We ran r2SCAN meta-GGA on Ge substituting for Ga (site 4 of 6) in Ga6N3As2Sb (Cm) (1 in 18) and found that its density of states within about 0.4 eV of the Fermi level is 0.036 states/eV per atom.
When Ta4Ti3C7 (R3m) is calculated with vdW-DF2, the density of states within about 0.4 eV of the Fermi level is 0.301 states/eV per atom.